Computed values

Crystal; Space group; System; Method; Remark; Mean Fermi velocity [×10⁵ m/s]
La5Pb3As; P63/mcm, #193; DFT-r2SCAN optimised crystal structure; LAK; its Fermi surface is small, so slight doping could change this greatly; 1.98
Lu3Ni7B2; P63/mmc, #194; DFT-r2SCAN optimised crystal structure; r2SCAN with spin–orbit coupling; -; 3.16
pyrite-type RhSe2; Pa-3, #205; DFT-r2SCAN optimised crystal structure; PBEsol; -; 4.17
LaCuSb2; P4/nmm, #129; DFT-r2SCAN optimised crystal structure; HSE06; without dispersion, so weakly bound layers or chains may lie too far apart; 11.2
Sc4Rh7Ge6; Im-3m, #229; DFT-r2SCAN optimised crystal structure; PBEsol; -; 3.42
NaPd3O4; Pm-3n, #223; DFT-r2SCAN optimised crystal structure; HSE06; -; 5.01
CsCl-type LuPd; Pm-3m, #221; DFT-r2SCAN optimised crystal structure; LAK; -; 8.95
TlCu4Se3; P4/mmm, #123; DFT-r2SCAN optimised crystal structure; HSE06; -; 4.95
BaTiSe3; P63/mmc, #194; DFT-r2SCAN optimised crystal structure; HSE06; "without dispersion, so weakly bound layers or chains may lie too far apart; its Fermi surface is small, so slight doping could change this greatly; this method found a gap on its coarse mesh, which may be false"; 3.08
Lu2Pd2In; P4/mbm, #127; DFT-r2SCAN optimised crystal structure; r2SCAN with spin–orbit coupling; -; 5.26
Hf3Cu4Si2; P-62m, #189; DFT-r2SCAN optimised crystal structure; r2SCAN with spin–orbit coupling; -; 3.34
rutile PtO2; P42/mnm; r2SCAN structure; PBEsol; "it has a gap, or nearly one, in some functional, so may be no metal; the lattice has imaginary phonons at 295 K in one or more functionals"; 3.00
Ti6O; P-31c, #163; DFT-r2SCAN optimised crystal structure; PBEsol; -; 2.07
Li2PdAl; F-43m, #216; DFT-r2SCAN optimised crystal structure; r2SCAN with spin–orbit coupling; -; 9.71
BaRu2Ge2; Fddd; r2SCAN structure, axes a < b < c; PBEsol; -; 3.15
LiPt7; Fm-3m, #225; DFT-r2SCAN optimised crystal structure; r2SCAN; -; 5.35